DFT results

Calculations on H adatom on Al/Rh-terminated RhAl(110) with 15.8 Al per nm² preadsorbed (1.01 nm² cell) with rev-vdW-DF2 (remark: the surface itself rearranges) yield a smallest bond length between H of the adsorbate and Al of the surface of 1.60 Å.